Calculated properties

## SrNi2S3 (P41212)
DFT (r2SCAN) results
bandgap pressure coefficient αP: 43.1 meV/GPa
theoretical band-gap deformation potential dE_g/d ln V: -2.56 eV
B: 59.4 GPa

## TaKCl6 (C2/c, No. 15)
r²SCAN+rVV10 results
bandgap pressure coefficient αP: -65.9 meV/GPa
theoretical band-gap deformation potential dE_g/d ln V: 1.11 eV
theoretical change in the smallest direct energy gap per unit volumetric strain: 0.61 eV
B: 16.9 GPa

## BiInNi2Zr2 (I-42d, No. 122)
DFT (r2SCAN) results
bandgap pressure coefficient αP: 4.9 meV/GPa
theoretical band-gap deformation potential dE_g/d ln V: -0.59 eV
theoretical change in the smallest direct energy gap per unit volumetric strain: -0.59 eV
B: 121 GPa

## NbCl5 (P21/c, No. 14)
r²SCAN+rVV10 results
bandgap pressure coefficient αP: -54.4 meV/GPa
theoretical band-gap deformation potential dE_g/d ln V: 0.67 eV
theoretical change in the smallest direct energy gap per unit volumetric strain: 0.51 eV
B: 12.3 GPa

## La2GeWO8 (I-4, No. 82)
DFT (r2SCAN) results
bandgap pressure coefficient αP: 17.5 meV/GPa
theoretical band-gap deformation potential dE_g/d ln V: -2.29 eV
theoretical change in the smallest direct energy gap per unit volumetric strain: -3.46 eV
B: 131 GPa

## SnInAgSe4 (Imma, No. 74)
r²SCAN+rVV10 results
bandgap pressure coefficient αP: 44.9 meV/GPa
theoretical band-gap deformation potential dE_g/d ln V: -2.81 eV
theoretical change in the smallest direct energy gap per unit volumetric strain: -3.13 eV
B: 62.5 GPa

## C5H5AgO4 (C2/c)
r²SCAN+rVV10 results
bandgap pressure coefficient αP: -1.8 meV/GPa
theoretical band-gap deformation potential dE_g/d ln V: 0.02 eV
theoretical change in the smallest direct energy gap per unit volumetric strain: 1.53 eV
B: 12.7 GPa

## PrNaO2 (I41/amd, No. 141)
DFT (r2SCAN) results
remark: 4f levels left out
bandgap pressure coefficient αP: 95.9 meV/GPa
theoretical band-gap deformation potential dE_g/d ln V: -7.45 eV
theoretical change in the smallest direct energy gap per unit volumetric strain: -7.40 eV
B: 77.7 GPa